Calculated properties

ZrCo2Si2 (I4/mmm), averaged over orientations, single crystal with fully diffuse surfaces
functional: r²SCAN + spin-orbit coupling + a Boltzmann size-effect model
remark: not checked against measurements; its bulk resistivity comes from a calculation that missed its lab check
square-wire resistivity at 295 K and 5 nm linewidth: 43.1 μΩ·cm
square-wire resistivity at 295 K and 10 nm linewidth: 28.5 μΩ·cm
square-wire resistivity at 295 K and 20 nm linewidth: 21.1 μΩ·cm
square-wire resistivity at 295 K and 50 nm linewidth: 16.7 μΩ·cm